Relaxed structures from a DFT study of these cases:
- W on Zn's site with added H near the interface of amorphous Al2O3 on amorphous InGaZn4O7
- W on Zn's site near the interface of amorphous Al2O3 on amorphous InGaZn4O7

They can include metastable forms and reference structures, such as a clean host or a free molecule. Learned potentials proposed many of the starting structures, and made any amorphous part.

A periodic cell (Al52Ga11HIn11O155WZn43, net moment 1 μB), relaxed in r2SCAN:
274
Lattice="11 0 0 0 11 0 0 0 25.5228" pbc="T T T"
Al 3.613 1.353 0.014
Zn 3.55 4.383 0.053
Zn 0.545 1.329 0.197
O 5.498 3.879 0.152
O 8.555 7.749 0.168
Al 10.668 4.571 0.348
Zn 2.224 6.968 0.397
Zn 5.077 8.627 0.395
Ga 6.627 0.487 0.512
Zn 10.5 7.891 0.466
O 6.996 9.719 0.591
In 7.543 5.797 0.679
O 3.194 8.847 0.784
Zn 8.604 2.293 1.418
O 2.986 5.591 1.44
O 5.99 7.197 1.424
O 3.944 1.874 1.67
O 10.407 1.536 1.802
O 7.73 3.954 2.05
O 6.856 1.351 2.115
O 10.846 4.455 2.132
O 0.879 7.591 2.086
In 7.74 8.427 2.139
In 5.682 3.178 2.275
Zn 4.464 6.489 2.394
O 8.636 6.548 2.527
Zn 1.351 5.667 2.595
Zn 2.385 8.876 2.634
Zn 10.683 10.878 2.754
Ga 3.064 0.957 3.025
O 9.551 9.315 2.984
O 1.675 10.678 2.977
Zn 0.328 2.756 3.16
O 4.886 4.855 3.34
Zn 10.545 7.677 3.548
In 8.931 4.79 3.622
O 3.81 7.89 3.627
O 6.979 9.562 3.692
Zn 6.347 0.576 3.827
O 2.155 2.405 3.812
O 4.412 10.944 3.77
O 5.429 2.445 4.414
Zn 5.245 8.978 4.428
O 1.94 5.474 4.461
Ga 8.694 10.001 4.642
O 10.18 3.338 4.695
In 3.414 3.851 4.694
O 10.324 0.151 4.777
Zn 5.781 5.766 4.827
O 1.022 8.438 4.844
O 9.949 6.367 5.008
Zn 1.154 10.414 5.007
Zn 2.659 7.262 5.107
O 7.703 0.446 5.348
O 7.584 4.99 5.288
Zn 4.357 0.628 5.625
O 6.421 7.396 5.579
Zn 9.464 1.63 5.843
In 0.35 4.835 5.765
Ga 8.206 6.874 5.903
O 8.963 8.693 5.941
O 2.492 0.265 6.135
In 6.465 3.233 6.145
O 4.693 4.683 6.095
O 5.014 9.775 6.208
In 10.872 8.083 6.587
O 1.904 3.63 6.654
Zn 1.565 1.715 6.899
O 3.373 7.655 6.865
Zn 6.661 10.768 6.866
O 5.471 1.441 7.068
O 8.227 2.479 7.147
Zn 5.438 8.116 7.214
Zn 3.008 9.616 7.274
O 10.769 1.517 7.534
O 0.589 6.251 7.45
O 1.014 9.361 7.704
O 8.673 6.762 7.769
Zn 4.663 5.131 7.961
O 6.202 3.969 8.23
Zn 2.329 6.87 8.255
O 6.775 9.566 8.384
Zn 4.244 1.217 8.54
Zn 9.721 2.867 8.494
Ga 2.002 3.865 8.515
Zn 7.339 5.492 8.547
Zn 0.155 10.873 8.487
O 5.68 6.74 8.587
Zn 6.987 2.246 8.709
Zn 10.245 5.679 8.798
O 2.616 2.167 8.918
O 3.937 10.308 8.903
O 3.136 5.148 9.178
In 8.317 8.487 9.217
O 0.417 4.044 9.425
O 8.8 4.447 9.386
O 9.605 10.203 9.587
O 5.705 1.377 9.943
O 2.508 7.661 9.989
Zn 5.703 10.211 9.981
O 8.596 2.003 10.075
O 1.263 0.026 10.175
O 10.532 6.956 10.41
Zn 5.23 7.188 10.358
In 2.895 9.65 10.609
Ga 8.593 0.307 10.735
O 7.239 6.283 10.844
H 6.937 5.337 10.93
In 2.173 1.746 10.971
Ga 8.407 3.592 11.101
Zn 3.412 5.042 11.226
Ga 1.224 7.213 11.17
Zn 10.907 10.082 11.169
O 4.798 8.826 11.256
O 7.184 10.326 11.269
Ga 5.401 2.422 11.397
Zn 0.332 4.396 11.364
O 6.597 3.86 11.451
O 3.719 3.164 11.61
W 8.951 7.015 11.559
O 3.479 0.308 11.816
O 9.482 5.018 11.841
O 4.805 6.115 12.029
O 1.087 8.835 12.005
O 0.617 2.621 12.106
O 1.664 5.698 12.142
O 9.725 0.203 12.215
O 9.241 8.448 12.648
O 8.498 2.604 12.889
Zn 6.322 5.327 12.92
Ga 10.164 1.802 13.029
Zn 4.658 7.863 12.993
Zn 7.485 9.636 12.984
O 5.616 1.61 13.166
Al 4.059 0.546 13.43
O 7.958 6.32 13.58
Zn 0.052 8.633 13.665
Zn 9.622 5.346 13.846
O 2.921 7.569 13.872
Ga 7.115 2.412 14.115
Zn 1.484 2.77 14.139
Zn 4.27 3.238 14.05
Al 1.972 6.059 14.069
O 6.289 8.364 14.091
O 0.187 6.766 14.244
O 3.088 1.675 14.257
O 2.726 4.431 14.254
O 10.644 3.918 14.415
O 6.191 4.054 14.377
O 4.188 10.007 14.351
O 0.097 1.337 14.47
O 7.174 10.654 14.617
O 1.216 9.715 14.796
Al 7.516 7.371 14.997
Al 2.813 8.957 14.952
Al 5.732 9.803 15.296
Al 0.335 0.054 15.569
O 7.792 1.901 15.772
O 9 7.881 15.823
O 9.694 10.442 15.944
Al 8.107 0.191 15.988
O 4.312 5.689 16.019
O 1.777 5.994 15.984
Al 10.781 3.846 16.141
Al 5.872 4.781 16.083
Al 0.173 6.751 16.068
O 4.564 3.235 16.152
Al 2.953 4.413 16.161
O 6.755 6.395 16.207
O 1.489 3.252 16.284
O 5.303 0.168 16.571
O 10.089 5.482 16.633
O 3.147 8.441 16.584
O 6.34 8.903 16.697
O 7.384 4.185 16.989
Al 9.707 8.992 16.97
O 0.876 0.546 17.082
Al 4.82 1.792 17.129
O 0.319 8.238 17.05
O 9.833 2.934 17.242
Al 3.49 6.472 17.433
Al 7.956 2.561 17.524
Al 1.604 2 17.557
Al 8.555 5.364 17.586
O 7.718 0.003 17.725
Al 6.393 7.459 17.8
Al 1.907 8.672 17.848
O 3.045 4.72 17.946
O 3.271 1.533 17.956
Al 6.066 10.253 18.005
O 6.16 2.35 18.2
O 5.006 6.542 18.439
O 7.761 6.609 18.562
O 2.393 7.2 18.621
O 9.466 9.437 18.67
O 1.075 2.94 18.946
O 2.214 10.051 18.852
O 8.782 1.901 19.071
Al 10.185 3.082 19.118
O 9.145 4.578 19.129
O 5.95 8.814 19.075
Al 8.933 0.143 19.25
O 5.089 0.148 19.345
Al 3.326 0.352 19.282
Al 2.496 4.188 19.52
Al 5.733 3.092 19.728
O 3.934 3.094 20.107
O 6.439 4.69 20.055
O 1.103 5.304 20.066
Al 5.171 5.922 20.09
O 0.713 8.419 20.131
Al 9.985 8.507 20.068
Al 8.153 5.633 20.178
O 10.661 0.262 20.263
Al 1.998 6.965 20.338
Al 1.166 10.152 20.438
O 9.315 6.998 20.468
O 3.543 5.57 20.628
Al 5.021 8.633 20.577
O 7.745 10.801 20.554
O 2.432 0.425 20.809
Al 6.104 0.343 20.911
O 10.501 3.036 20.951
O 3.29 8.327 20.972
O 5.907 2.075 21.156
O 5.846 7.148 21.185
Al 0.537 4.377 21.428
O 9.511 9.19 21.644
Al 10.727 1.436 21.678
O 5.28 9.968 21.666
Al 4.255 2.625 21.855
O 2.159 3.77 22.025
O 8.349 5.556 22.033
O 1.812 6.644 22.14
Al 9.015 7.302 22.199
Al 8.396 10.478 22.233
O 0.933 10.068 22.368
O 9.215 1.127 22.521
Al 3.264 5.333 22.513
Al 2.334 0.319 22.605
O 3.956 1.138 22.77
O 4.699 4.089 22.8
Al 2.956 8.065 22.756
O 1.052 1.621 22.929
O 6.818 0.321 22.965
O 10.76 4.823 22.964
O 7.615 7.952 23.001
O 4.198 6.825 23.148
Al 5.962 7.217 23.093
O 10.424 7.496 23.277
O 7.531 3.378 23.385
Al 8.931 4.583 23.35
Al 10.605 9.309 23.398
Al 5.052 10.54 23.397
Al 7.877 1.66 23.547
O 3.244 9.832 23.482
Al 0.804 6.357 23.672
Al 1.629 3.268 23.769
O 8.95 9.949 23.901
Al 6.021 4.218 23.998
O 2.259 5.087 24.081
O 5.739 8.861 24.103
O 6.527 5.878 24.201
O 1.929 7.856 24.236
Al 7.693 8.882 24.57
O 3.023 2.742 24.726
Al 2.108 9.562 25.019
O 5.038 0.4 25.074
O 0.388 3.16 25.097
O 9.058 4.722 25.125
O 0.285 9.53 25.102
O 7.989 1.466 25.267
O 2.167 0.328 25.448
O 0.326 6.141 25.431

A periodic cell (Al52Ga11HIn11O155WZn43, net moment 1 μB), relaxed in r2SCAN:
274
Lattice="11 0 0 0 11 0 0 0 25.5228" pbc="T T T"
Al 3.609 1.354 0.023
Zn 3.542 4.383 0.044
Zn 0.537 1.318 0.227
O 5.487 3.872 0.152
O 8.553 7.761 0.181
Al 10.668 4.566 0.339
Zn 2.226 6.977 0.403
Zn 10.501 7.887 0.43
Zn 5.073 8.637 0.408
Ga 6.626 0.495 0.513
O 6.998 9.728 0.61
In 7.549 5.812 0.671
O 3.188 8.849 0.799
Zn 8.605 2.294 1.421
O 2.977 5.587 1.438
O 5.998 7.202 1.436
O 3.934 1.877 1.677
O 10.397 1.527 1.834
O 7.716 3.962 2.032
O 6.854 1.365 2.117
O 10.834 4.454 2.127
O 0.867 7.59 2.057
In 7.739 8.441 2.16
In 5.662 3.176 2.27
Zn 4.46 6.486 2.379
O 8.665 6.563 2.53
Zn 1.344 5.669 2.588
Zn 2.342 8.889 2.654
Zn 10.681 10.892 2.851
Ga 3.042 0.951 3.028
O 1.655 10.687 3.025
O 9.524 9.329 3.068
Zn 0.329 2.761 3.164
O 4.864 4.846 3.333
Zn 10.52 7.664 3.495
In 8.944 4.775 3.581
O 3.794 7.881 3.608
O 6.968 9.548 3.733
O 4.424 10.94 3.724
Zn 6.362 0.558 3.809
O 2.155 2.431 3.787
O 5.384 2.435 4.441
Zn 5.182 9.025 4.391
O 1.91 5.471 4.461
O 10.182 3.355 4.698
In 3.393 3.86 4.701
Ga 8.67 9.993 4.729
Zn 5.752 5.773 4.807
O 1.02 8.423 4.772
O 10.297 0.15 4.852
O 9.932 6.402 5.01
Zn 2.65 7.256 5.085
O 7.564 4.961 5.217
Zn 1.119 10.401 5.181
O 7.668 0.46 5.366
Zn 4.377 0.739 5.557
O 6.431 7.382 5.567
In 0.328 4.84 5.788
Zn 9.456 1.648 5.887
Ga 8.188 6.779 5.86
O 2.546 0.399 6.09
O 4.676 4.698 6.09
O 8.916 8.723 6.13
In 6.455 3.251 6.155
O 4.948 9.791 6.183
In 10.92 8.042 6.527
O 1.885 3.66 6.675
O 3.337 7.685 6.841
Zn 1.548 1.738 6.938
Zn 6.561 10.817 6.854
O 5.438 1.481 7.083
O 8.222 2.521 7.156
Zn 5.39 8.1 7.165
Zn 3.046 9.687 7.23
O 0.972 9.609 7.363
O 0.57 6.251 7.469
O 10.751 1.573 7.574
O 8.661 6.623 7.687
Zn 4.65 5.108 7.973
O 6.195 3.973 8.228
Zn 2.359 6.843 8.238
O 6.703 9.61 8.351
Zn 9.691 2.916 8.538
Ga 1.957 3.889 8.541
O 5.656 6.724 8.543
In 8.461 8.6 8.547
Zn 0.133 10.902 8.507
Zn 4.204 1.227 8.553
Zn 6.964 2.254 8.726
Zn 7.306 5.503 8.654
O 2.568 2.185 8.929
Zn 10.214 5.765 8.908
O 3.899 10.321 8.908
O 3.116 5.165 9.174
O 0.37 4.096 9.441
O 8.766 4.482 9.489
O 9.559 10.117 9.557
O 5.664 1.382 9.939
O 2.269 7.753 9.889
Zn 5.694 10.215 10.003
O 8.562 1.985 10.063
O 1.212 0.006 10.177
O 7.784 7.305 10.189
Zn 5.481 7.28 10.328
O 10.35 7.036 10.48
In 2.867 9.632 10.621
Ga 8.544 0.268 10.707
In 2.143 1.735 10.98
Ga 8.354 3.588 11.124
Ga 1.069 7.246 11.137
Zn 3.436 5.097 11.211
O 4.765 8.82 11.229
Zn 10.862 10.011 11.176
O 7.126 10.369 11.321
Ga 5.371 2.435 11.393
O 6.565 3.853 11.422
Zn 0.304 4.438 11.39
O 3.688 3.191 11.59
O 3.453 0.308 11.819
W 8.685 6.919 11.756
O 4.912 6.15 11.893
O 9.438 5.069 11.959
O 1.092 8.842 12.044
O 9.716 0.211 12.147
O 0.589 2.648 12.074
O 1.654 5.744 12.103
H 7.108 7.438 12.185
O 9.232 8.459 12.721
Zn 6.429 5.327 12.761
O 8.508 2.618 12.879
Ga 10.165 1.782 12.991
Zn 4.699 7.832 12.965
Zn 7.502 9.557 12.985
O 5.604 1.631 13.167
Al 4.06 0.55 13.429
O 8.085 6.279 13.724
Zn 0.001 8.63 13.674
O 2.972 7.553 13.863
Zn 4.28 3.263 14.015
Zn 9.708 5.307 13.981
Ga 7.109 2.444 14.098
Zn 1.488 2.76 14.141
Al 1.989 6.076 14.056
O 3.097 1.694 14.247
O 2.737 4.451 14.242
O 6.253 8.316 14.171
O 6.21 4.111 14.319
O 0.216 6.754 14.267
O 0.137 1.269 14.391
O 10.694 3.84 14.444
O 4.192 10.017 14.352
O 7.177 10.61 14.616
O 1.218 9.666 14.811
Al 2.832 8.942 14.936
Al 7.534 7.394 15.065
Al 5.731 9.781 15.307
Al 0.357 0.036 15.546
O 7.791 1.892 15.743
O 9.025 7.88 15.884
O 9.711 10.447 15.948
Al 8.114 0.182 15.965
O 4.352 5.695 16.023
O 1.815 6.004 16.002
O 4.6 3.234 16.12
Al 5.902 4.777 16.053
Al 0.206 6.751 16.096
Al 10.814 3.824 16.173
Al 2.984 4.421 16.152
O 1.527 3.252 16.291
O 6.823 6.373 16.27
O 5.313 0.157 16.579
O 10.1 5.466 16.616
O 3.178 8.442 16.577
O 6.371 8.899 16.721
O 7.405 4.156 16.966
Al 9.741 9.011 16.992
O 0.912 0.545 17.05
Al 4.838 1.793 17.111
O 0.344 8.239 17.078
O 9.857 2.889 17.242
Al 3.512 6.476 17.43
Al 7.968 2.537 17.516
Al 1.628 1.994 17.555
Al 8.526 5.389 17.554
O 7.738 0.026 17.718
Al 6.41 7.471 17.839
Al 1.942 8.679 17.841
O 3.078 4.718 17.944
O 3.295 1.539 17.954
Al 6.089 10.261 18.013
O 6.167 2.346 18.195
O 5.015 6.561 18.458
O 7.771 6.613 18.599
O 2.416 7.206 18.622
O 9.476 9.446 18.688
O 2.231 10.059 18.85
O 1.088 2.938 18.94
O 8.781 1.911 19.088
Al 10.19 3.083 19.112
O 9.159 4.583 19.096
O 5.975 8.828 19.098
Al 8.942 0.153 19.256
Al 3.345 0.359 19.281
O 5.104 0.151 19.354
Al 2.512 4.188 19.512
Al 5.745 3.088 19.724
O 3.944 3.092 20.109
O 6.451 4.685 20.055
O 1.12 5.306 20.059
Al 5.186 5.919 20.099
O 0.729 8.424 20.14
Al 10.001 8.505 20.077
Al 8.18 5.626 20.171
O 10.672 0.269 20.265
Al 2.012 6.968 20.336
Al 1.18 10.156 20.435
O 9.351 6.988 20.481
O 3.556 5.57 20.634
Al 5.031 8.633 20.588
O 7.754 10.806 20.561
O 2.446 0.429 20.808
Al 6.111 0.344 20.915
O 10.508 3.045 20.946
O 3.3 8.33 20.98
O 5.916 2.075 21.159
O 5.851 7.148 21.198
Al 0.549 4.381 21.422
Al 10.732 1.444 21.675
O 9.517 9.19 21.652
O 5.289 9.969 21.677
Al 4.264 2.625 21.855
O 2.165 3.77 22.027
O 8.351 5.553 22.032
O 1.817 6.644 22.141
Al 9.02 7.299 22.205
Al 8.403 10.482 22.237
O 0.943 10.068 22.366
O 9.223 1.132 22.525
Al 3.27 5.331 22.514
Al 2.341 0.32 22.602
O 3.964 1.139 22.772
O 4.704 4.088 22.804
Al 2.96 8.066 22.761
O 1.057 1.621 22.925
O 6.824 0.323 22.976
O 10.767 4.819 22.962
O 7.622 7.946 23.014
Al 5.966 7.217 23.101
O 4.2 6.826 23.159
Al 8.937 4.58 23.345
O 10.428 7.496 23.287
O 7.535 3.378 23.39
Al 10.609 9.313 23.391
Al 5.054 10.546 23.402
O 3.248 9.836 23.493
Al 7.884 1.662 23.551
Al 0.812 6.354 23.67
Al 1.626 3.261 23.767
O 8.952 9.952 23.904
Al 6.022 4.215 24.003
O 2.261 5.083 24.081
O 5.746 8.865 24.117
O 6.525 5.877 24.212
O 1.932 7.856 24.24
Al 7.692 8.89 24.576
O 3.017 2.736 24.726
Al 2.11 9.565 25.025
O 5.037 0.404 25.082
O 0.384 3.146 25.102
O 9.06 4.728 25.121
O 0.287 9.535 25.095
O 7.994 1.468 25.273
O 0.33 6.132 25.426
O 2.165 0.327 25.473

A periodic cell (Al52Ga11HIn11O155WZn43, charge +3, net moment 2 μB), relaxed in r2SCAN:
274
Lattice="11 0 0 0 11 0 0 0 25.5228" pbc="T T T"
O 2.19 0.296 0.034
Al 3.625 1.332 0.04
Zn 3.585 4.358 0.042
O 5.52 3.862 0.146
Zn 0.554 1.299 0.177
Zn 2.365 6.87 0.224
O 8.574 7.755 0.216
Al 10.683 4.57 0.327
Zn 10.548 7.889 0.403
Zn 5.108 8.651 0.386
Ga 6.655 0.493 0.504
In 7.557 5.832 0.621
O 7.012 9.723 0.617
O 3.217 8.792 0.771
Zn 8.63 2.308 1.381
O 3.004 5.589 1.437
O 6.038 7.206 1.457
O 3.975 1.852 1.706
O 10.425 1.547 1.834
O 7.758 3.998 2.009
O 6.89 1.362 2.119
O 10.84 4.463 2.132
O 0.84 7.614 2.1
In 5.717 3.185 2.224
In 7.744 8.461 2.17
Zn 4.462 6.535 2.357
Zn 1.341 5.723 2.515
Zn 2.346 8.865 2.564
O 8.734 6.627 2.653
Zn 10.644 10.898 2.795
Ga 3.066 0.944 3.029
O 1.669 10.678 3.01
Zn 0.355 2.771 3.146
O 9.512 9.359 3.108
O 4.881 4.868 3.271
Zn 10.452 7.643 3.471
In 8.967 4.771 3.561
O 3.814 7.925 3.624
Zn 6.338 0.641 3.845
O 2.165 2.394 3.838
O 6.973 9.589 3.753
O 4.401 10.967 3.872
O 5.476 2.508 4.37
O 1.92 5.463 4.42
Zn 5.226 9.041 4.418
In 3.442 3.862 4.599
O 10.208 3.383 4.702
Zn 5.804 5.73 4.72
Ga 8.652 10.029 4.739
O 10.301 0.174 4.848
O 0.989 8.443 4.822
Zn 2.614 7.266 5.019
Zn 1.129 10.41 4.981
O 9.94 6.437 5.139
O 7.6 4.939 5.229
O 7.676 0.507 5.394
O 6.447 7.328 5.536
Zn 4.271 0.524 5.719
In 0.364 4.846 5.745
Zn 9.435 1.636 5.909
Ga 8.177 6.714 5.908
O 4.654 4.726 6.035
In 6.438 3.245 6.132
O 2.411 0.199 6.214
O 8.884 8.786 6.217
O 5.135 9.717 6.319
In 10.889 8.035 6.528
O 1.801 3.595 6.674
O 3.255 7.651 6.822
Zn 1.481 1.679 6.938
Zn 6.604 10.927 6.928
O 5.327 1.508 7.046
Zn 5.238 7.896 7.015
O 8.205 2.551 7.175
Zn 2.889 9.58 7.373
O 0.512 6.198 7.476
O 10.697 1.444 7.611
O 8.548 6.69 7.797
O 0.949 9.236 7.814
Zn 4.567 5.081 7.922
O 6.123 3.98 8.193
Zn 2.235 6.85 8.248
In 8.344 8.711 8.433
Ga 1.891 3.851 8.525
Zn 4.157 1.282 8.567
Zn 9.671 2.856 8.565
O 5.601 6.766 8.567
Zn 0.154 10.812 8.559
Zn 6.917 2.299 8.745
Zn 7.185 5.504 8.728
O 7.112 10.364 8.746
O 2.496 2.157 8.937
Zn 10.149 5.707 8.872
O 3.829 10.354 8.917
O 3.053 5.135 9.129
O 0.272 4.028 9.382
O 8.667 4.529 9.526
O 9.62 9.947 9.618
O 5.621 1.411 9.985
O 8.489 1.969 10.038
O 2.582 7.645 9.973
Zn 5.527 10.362 10.041
Zn 4.854 7.307 10.209
O 1.148 0.032 10.268
Ga 8.43 0.169 10.396
O 10.493 6.913 10.506
O 7.746 7.511 10.567
In 2.797 9.691 10.673
In 2.116 1.748 11.018
Ga 8.301 3.581 11.143
Ga 1.233 7.217 11.134
Zn 3.441 5.056 11.247
O 4.746 8.924 11.218
H 7.169 9.244 11.183
Zn 0.308 4.411 11.347
Zn 10.8 10.064 11.307
Ga 5.333 2.461 11.448
O 6.508 3.898 11.391
O 7.156 10.188 11.43
O 3.645 3.182 11.568
W 8.937 6.925 11.727
O 3.475 0.346 11.82
O 9.488 5.007 11.941
O 4.881 6.207 11.873
O 0.525 2.635 12.037
O 1.137 8.841 11.968
O 9.484 0.257 12.092
O 1.682 5.683 12.063
O 9.39 8.515 12.698
Zn 6.325 5.319 12.776
O 8.416 2.626 12.858
Ga 10.097 1.854 13.016
Zn 4.749 7.903 12.979
Zn 8.208 10.058 13.147
O 5.597 1.624 13.18
Al 4.063 0.519 13.453
O 8.033 6.356 13.508
Zn 0.153 8.554 13.676
O 2.952 7.529 13.815
Zn 9.631 5.205 13.968
Al 1.984 6.035 14.043
Ga 7.077 2.458 14.147
Zn 4.262 3.221 14.115
O 0.161 6.644 14.145
O 6.269 8.302 14.148
O 0.178 1.076 14.205
Zn 1.466 2.668 14.174
O 2.7 4.398 14.216
O 3.092 1.647 14.275
O 6.197 4.128 14.321
O 4.218 9.97 14.339
O 10.51 3.623 14.409
O 7.234 10.651 14.624
O 1.264 9.602 14.831
Al 7.549 7.403 15.002
Al 2.879 8.878 14.957
Al 5.801 9.742 15.253
Al 0.358 10.98 15.509
O 7.794 1.912 15.754
O 9.118 7.815 15.779
O 1.724 5.98 15.918
O 9.695 10.41 15.914
Al 8.127 0.213 16.022
O 4.316 5.694 15.987
Al 0.099 6.733 16.011
O 4.605 3.227 16.128
Al 10.738 3.743 16.141
Al 2.913 4.452 16.137
Al 5.878 4.783 16.072
O 1.473 3.237 16.245
O 6.856 6.357 16.203
O 5.351 0.139 16.542
O 10.025 5.394 16.485
O 3.201 8.366 16.592
O 6.507 8.908 16.686
O 0.879 0.564 16.988
O 7.362 4.141 16.989
Al 9.735 8.97 16.97
Al 4.84 1.77 17.11
O 0.332 8.185 17.051
O 9.824 2.833 17.258
Al 3.554 6.486 17.438
Al 1.617 1.984 17.532
Al 8.508 5.364 17.525
Al 7.939 2.526 17.572
O 7.747 0.078 17.748
Al 6.441 7.472 17.814
Al 1.922 8.629 17.843
O 3.284 1.517 17.92
O 3.046 4.729 17.907
Al 6.105 10.262 17.996
O 6.151 2.328 18.209
O 5.069 6.509 18.419
O 7.806 6.621 18.556
O 2.442 7.181 18.629
O 9.466 9.44 18.658
O 2.208 10.05 18.803
O 1.087 2.934 18.912
O 5.937 8.812 19.045
O 8.764 1.928 19.149
Al 10.192 3.075 19.123
O 9.183 4.589 19.063
Al 3.337 0.335 19.248
O 5.1 0.136 19.326
Al 8.953 0.162 19.277
Al 2.508 4.18 19.477
Al 5.741 3.095 19.73
O 3.936 3.105 20.09
O 6.474 4.687 20.051
O 1.139 5.283 20.064
Al 5.209 5.922 20.093
O 0.728 8.409 20.105
Al 9.997 8.504 20.056
Al 8.203 5.618 20.152
O 10.674 0.258 20.253
Al 2.022 6.95 20.334
Al 1.183 10.139 20.411
O 9.345 6.99 20.468
O 3.577 5.58 20.631
Al 5.025 8.646 20.569
O 7.746 10.785 20.557
O 2.451 0.414 20.781
Al 6.105 0.348 20.889
O 10.537 3.034 20.953
O 3.293 8.342 20.965
O 5.895 2.072 21.157
O 5.857 7.168 21.185
Al 0.583 4.362 21.43
O 9.524 9.183 21.645
Al 10.743 1.427 21.675
O 5.287 9.979 21.664
Al 4.237 2.633 21.846
O 8.377 5.541 22.021
O 2.197 3.754 22.059
O 1.825 6.63 22.137
Al 9.027 7.292 22.193
Al 8.398 10.47 22.233
O 0.957 10.051 22.345
O 9.231 1.115 22.516
Al 3.292 5.34 22.51
Al 2.353 0.307 22.574
Al 2.959 8.083 22.737
O 3.956 1.146 22.777
O 4.713 4.088 22.805
O 1.067 1.599 22.942
O 6.829 0.321 22.984
O 10.799 4.808 22.972
O 7.638 7.924 23.026
Al 5.97 7.23 23.086
O 4.202 6.848 23.16
Al 8.964 4.567 23.328
O 10.425 7.491 23.293
O 7.558 3.376 23.391
Al 10.616 9.312 23.37
Al 5.068 10.562 23.391
Al 7.896 1.656 23.538
O 3.256 9.845 23.497
Al 0.801 6.351 23.647
Al 1.643 3.247 23.778
O 8.961 9.943 23.903
Al 6.043 4.209 23.98
O 2.299 5.099 24.105
O 5.77 8.874 24.108
O 6.512 5.88 24.212
O 1.917 7.874 24.208
Al 7.711 8.88 24.574
O 3.012 2.719 24.768
Al 2.123 9.559 25.018
O 5.055 0.398 25.093
O 0.39 3.139 25.109
O 9.077 4.743 25.112
O 0.297 9.554 25.088
O 8.02 1.466 25.266
O 0.368 6.133 25.435
